Computed values

With r²SCAN, we obtain for V$_{3}$Ni$_{5}$Pt$_{4}$ (space group I$\bar{4}$m2) a formation energy per atom of -0.40 eV atom⁻¹. Calculations on PrMn2Si2 (space group I4/mmm) with r²SCAN yield a formation energy per atom of -0.61 eV atom⁻¹. With r²SCAN, we obtain for Rb$_{2}$LiCuCl$_{6}$ (space group Fm$\bar{3}$m) a largest atomic magnetic moment of 0.81 μ_B, a saturation magnetization of 0.00 T and a ferromagnetic stabilization energy relative to the lowest competing magnetic order of -35 meV per magnetic atom. With r²SCAN, we obtain for MnCrO$_{3}$ (space group Ibca) an average volume per atom of 10.1 Å³/atom. Calculations on FeBe$_{4}$Si (space group F$\bar{4}$3m) with HSE06 yield a computed electronic band gap of 1.26 eV. With r²SCAN, we obtain for K$_{2}$HgS$_{2}$ (space group Pbcm) an average volume per atom of 30.9 Å³/atom. Calculations on Ba$_{2}$BiH (space group P4/nmm) with r²SCAN yield a formation energy per atom of -1.03 eV atom⁻¹. With r²SCAN, we obtain for K$_{2}$MnCl$_{2}$F$_{4}$ (space group I4/mmm) an average volume per atom of 21.1 Å³/atom.